Ag at the Σ9 (114)[1-10] symmetric tilt grain boundary in fcc Cu, 0.92 solute atoms per nm² by RPBE (remark: the same calculation in r2SCAN missed its lab check; a lower structure may exist) -> lowest segregation energy E<sub>seg</sub>,min with respect to the most stable solute site in bulk Cu (negative if bound) -0.41 eV